Computed values

Q: What does DFT (PBEsol) give for InLiO [P4/mmm] (+1% biaxial strain in the (001) plane)?
A: The density of states within about 0.2 eV of the Fermi energy is 0.158 states/eV per atom, the energy relative to the unstrained structure is 0.954 meV/atom and the mean in-plane stress σ_∥ (positive = tensile) is 1.488 GPa.

Task: estimate the revPBE result for gold.
Answer: density of states within about 0.2 eV of the Fermi energy 0.295 states/eV per atom and avg. Fermi velocity v_F 13.24 10⁵ m/s